Compound	Space group	Case	Method	Remark	Result
AlPdCaSi₂	#119	biaxially strained by +1.2% in the (100) plane	PBEsol	-	electronic density of states near the Fermi level (within about 0.2 eV) 0.220 states/eV per atom; strain energy Es 3.100 meV/atom; mean in-plane normal stress in the tension-positive convention 2.387 GPa
RbCu4S3	P4/mmm	on the lattice of KCu4S3	LDA	-	electronic density of states near the Fermi level (within about 0.2 eV) 0.421 states/eV per atom
RhCuMnHf	#216	keeping the HfMnIrRh lattice	LDA	-	electronic density of states near the Fermi level (within about 0.2 eV) 0.839 states/eV per atom; average band velocity magnitude at EF 3.656 10⁵ m/s; spin polarization near EF -14.58 %; largest local spin magnetic moment μ_spin 3.405 μ_B
HfTa2W3	Cmm2	on the lattice of TiTa2W3	PBEsol	-	electronic density of states near the Fermi level (within about 0.2 eV) 0.863 states/eV per atom; direction-averaged Drude plasma frequency 6.193 eV; direction-averaged ρλ 7.833 10⁻¹⁶ Ω m²
Y2PdAg	P4/mmm	-1% biaxial strain in the (110) plane	optB88-vdW	doubtful	electronic density of states near the Fermi level (within about 0.2 eV) 0.800 states/eV per atom; average band velocity magnitude at EF 4.574 10⁵ m/s
CuLuYO₂	#107	-	rev-vdW-DF2	-	electronic density of states near the Fermi level (within about 0.2 eV) 0.223 states/eV per atom
Zr₄BN₃	#221	-	r2SCAN+SOC	-	electronic density of states near the Fermi level (within about 0.2 eV) 0.300 states/eV per atom
RuAg₂Br₆	#225	-	LDA	not the ground state	electronic density of states near the Fermi level (within about 0.2 eV) 0.723 states/eV per atom; spin polarization near EF -18.65 %; largest local spin magnetic moment μ_spin 0.795 μ_B
SnCd₇	#225	keeping the Ag₇Sn lattice	rVV10	-	electronic density of states near the Fermi level (within about 0.2 eV) 0.318 states/eV per atom
V2MoRu	P4/mmm	on the lattice of Nb2MoRu	LDA	-	electronic density of states near the Fermi level (within about 0.2 eV) 0.616 states/eV per atom; average band velocity magnitude at EF 3.722 10⁵ m/s
BiBa₂O₆	#225	-	r2SCAN	doubtful: a missing or small moment may come from starting with too little spin, or none	electronic density of states near the Fermi level (within about 0.2 eV) 1.317 states/eV per atom
MoSi	#129	-	r2SCAN	-	electronic density of states near the Fermi level (within about 0.2 eV) 0.328 states/eV per atom; G_Hill 158.3 GPa; Young's modulus E in the Hill approximation 387.2 GPa; elastic tensor component C11 361.3 GPa; elastic tensor component C12 148.8 GPa; elastic tensor component C13 163.3 GPa
cubic Laves phase Cr₂Nb	-	ε_[110] = +1.2%, uniaxial	WC	-	electronic density of states near the Fermi level (within about 0.2 eV) 1.173 states/eV per atom
FeCa₂O₃	#71	keeping the Sr₂FeO₃ lattice	PBEsol	-	electronic density of states near the Fermi level (within about 0.2 eV) 0.520 states/eV per atom; spin polarization near EF -80.27 %
Al₂MgBaSi	#44	-	LDA	-	electronic density of states near the Fermi level (within about 0.2 eV) 0.322 states/eV per atom
RuCo5	Cmmm	-	PBEsol+SOC	-	electronic density of states near the Fermi level (within about 0.2 eV) 1.564 states/eV per atom; largest local spin magnetic moment μ_spin 1.591 μ_B; magnitude of the largest atomic orbital magnetic moment 0.080 μ_B
AlNbN₂	#141	-	LDA	-	electronic density of states near the Fermi level (within about 0.2 eV) 0.218 states/eV per atom
Sr2CoO3	Immm	on the lattice of Ca2CoO3	LDA	-	electronic density of states near the Fermi level (within about 0.2 eV) 0.588 states/eV per atom; spin polarization near EF -77.46 %; largest local spin magnetic moment μ_spin 0.963 μ_B
HfSb2	P4/nmm	-	HISS+SOC	-	electronic density of states near the Fermi level (within about 0.2 eV) 0.273 states/eV per atom
Ni₃Ca₂	#164	-	HSE06	-	electronic density of states near the Fermi level (within about 0.2 eV) 0.587 states/eV per atom; G_Hill 20.78 GPa; Young's modulus E in the Hill approximation 53.47 GPa; elastic tensor component C11 123.2 GPa; elastic tensor component C12 48.95 GPa; elastic tensor component C13 6.37 GPa
In₂Y₂S	#166	-	PBEsol	-	electronic density of states near the Fermi level (within about 0.2 eV) 0.612 states/eV per atom
Ni₄PdSc	#216	ε_[110] = +3%, uniaxial	LDA	-	electronic density of states near the Fermi level (within about 0.2 eV) 1.197 states/eV per atom; strain energy Es 8.161 meV/atom; uniaxial normal stress (compression negative) 7.030 GPa
Ag₄TeSe₅	#87	-	PBEsol	-	electronic density of states near the Fermi level (within about 0.2 eV) 0.449 states/eV per atom; G_Hill 25.09 GPa; Young's modulus E in the Hill approximation 68.18 GPa; elastic tensor component C11 129.2 GPa; elastic tensor component C12 55.70 GPa; elastic tensor component C13 49.45 GPa
L12 Rh₃Ti	-	ε_[111] = +1.5%, uniaxial	BLYP	-	electronic density of states near the Fermi level (within about 0.2 eV) 1.031 states/eV per atom; average band velocity magnitude at EF 3.752 10⁵ m/s; strain energy Es 3.398 meV/atom; uniaxial normal stress (compression negative) 4.810 GPa